[PET-MAD-S 1.6 (machine-learned potential)] RbK2Ag3Sb2 (R-3m, rhombohedral): volume = 31.9 Å³/atom
[PBEsol] Ti2Ni5Pd (C222, orthorhombic) (remark: doubtful: it relaxed to a cell whose proportions differ from the given one's by over 8%): formation energy = -0.45 eV/atom
[SevenNet-l3i5 (machine-learned potential)] CaS2 (Cmcm, orthorhombic) (remark: without LO-TO splitting): highest zone-center phonon = 459 cm-1
[SevenNet-l3i5 (machine-learned potential)] CsO4Br (F-43m, cubic): bulk modulus = 9 GPa
[PET-OMAD-S (machine-learned potential)] V4FeW3 (Im-3m, cubic), shear strain of +5.4% between the [110] and [001] directions: lowest optical phonon at the zone centre (negative if imaginary) = 135.4 cm⁻¹
[PET-MAD-S 1.6 (machine-learned potential)] wurtzite InAs (P63mc), +2% uniaxial strain along [11-20]: lowest optical phonon at the zone centre (negative if imaginary) = 44.30 cm⁻¹
[PBEsol] BaCe2Se3 (P-3m1, trigonal): density of states within about 0.2 eV of the Fermi level = 3.006 states/eV per atom, spin polarisation near the Fermi level = 76.31 %, shear modulus (Hill average) = 34.09 GPa, Young's modulus (Hill average) = 85.85 GPa, elastic constant C11 = 100.8 GPa, elastic constant C12 = 27.36 GPa
[MACE-MPA-0 (machine-learned potential)] MnFeB2 (Amm2, orthorhombic), +4.5% (001) biaxial strain: energy relative to the unstrained cell = 36.21 meV/atom, mean in-plane stress, positive in tension = 14.98 GPa
[LDA] SrInClBr2 (P21/m, monoclinic) (remark: doubtful: it includes the strain energy of another functional's geometry): formation energy = -1.82 eV/atom
[rVV10] WTa3Se4Te4 (P3m1, trigonal): density of states within about 0.4 eV of the Fermi level = 0.644 states/eV per atom, shear modulus (Hill average) = 19.01 GPa, Young's modulus (Hill average) = 49.15 GPa, elastic constant C11 = 94.75 GPa, elastic constant C12 = 40.50 GPa, elastic constant C13 = 13.28 GPa
[GFN1-xTB (tight binding)] SnCGeSi5 (Pmm2), +6.75% shear strain between [001] and [010] (remark: without LO-TO splitting): highest zone-center phonon = 609 cm-1
[PBEsol] ZrTiSi2O8 (I-4m2): volume = 10.3 Å³/atom
[r²SCAN] Cu3Al3SiSe8 (P-4, tetragonal): formation energy = -0.70 eV/atom
[r²SCAN] ordered Mg0.25Cd0.75S0.5Se0.5 (R3m, rhombohedral), fixed MgPb3S2Se2 cell: mean distance to the nearest neighbour = 2.602 Å, mean distance from the Cd site to its 6 nearest neighbours = 3.019 Å
[WC] CsKHfF6 (P312, trigonal) (remark: doubtful: it includes the strain energy of another functional's geometry): formation energy = -3.46 eV/atom
[PET-OMat-S (machine-learned potential)] AlIn3NP3 (Cm): volume = 21.8 Å³/atom